rhombohedral AlTiCN [R3m, #160] by PET-MAD-S 1.6 (machine-learned potential) → compression modulus 273 GPa
trigonal ordered Mg0.5Zn0.5O [P3m1, #156] by LDA (remark: without LO-TO splitting) → highest-frequency Γ mode without LO–TO splitting 560 1/cm
tetragonal TiSnS4 [I-4m2, #119] by CHGNet 0.3.0 (machine-learned potential) (remark: doubtful: it relaxed to a cell whose proportions differ from the given one's by over 8%) → mean atomic volume 22.9 Å³ per atom
SnSSe, 2D sheet by LDA → in-plane ⟨Y2D⟩ 66.98 N/m
tetragonal ZrHfCN [P4/mmm, #123] by SevenNet-l3i5 (machine-learned potential) (remark: without LO-TO splitting) → highest-frequency Γ mode without LO–TO splitting 513 1/cm
Sn4SiGe3 [Cm] by r2SCAN → mean atomic volume 28.5 Å³ per atom
orthorhombic TiTaSiGe [Pmmm, #47], -2% biaxial strain in the (001) plane by PET-OMat-S (machine-learned potential) → total energy per atom referenced to zero strain 6.723 meV/atom, average in-plane normal stress (+ tensile, − compressive) -3.488 GPa
tetragonal ScLuAl2O6 [P4/mmm, #123] by PBE → mass density 6.258 g/cm3, mean NN distance 1.982 Å, cell parameter a 5.177 Å, unit-cell edge length c 3.662 Å, average distance from the Sc site to its 12 nearest neighbors 2.587 Å
ε-indium monoselenide, +3% biaxial strain in the (0001) plane by PET-OMAD-S+D3(BJ) (machine-learned potential) → total energy per atom referenced to zero strain 11.94 meV/atom, average in-plane normal stress (+ tensile, − compressive) 2.187 GPa
CuSbBr4, 2D sheet by PBEsol → valence band maximum below the vacuum level 4.81 eV
orthorhombic ordered BaZr0.5Ti0.5O3 [Pmm2, #25], +0.8% uniaxial strain along [100] by PBEsol → total energy per atom referenced to zero strain 0.645 meV/atom, uniaxial normal stress (compression negative) 2.036 GPa
Sr2ZrSnO6 [P4/m], +1% biaxial strain in the (001) plane by PBEsol → average electron effective mass 0.44 m0